First-principles data

Calculations on an In atom (bonded to 5 O; to 6 O without the defect; 2.70 Å from the defect) at an O vacancy (charge 0; the missing O was bonded to 2 In and 1 Ga; nearest metals Ga at 1.8 Å, In at 1.8 Å, In at 2.7 Å, Ga at 2.9 Å and Zn at 3.3 Å) in amorphous InGaZnO4 of low density (5.53 g/cm³) with HSE06 on r2SCAN geometries (remark: such values missed their lab check, which had only other elements; a learned potential made the glass) yield a ¹¹⁵In NQCC (C_Q) of 249 MHz.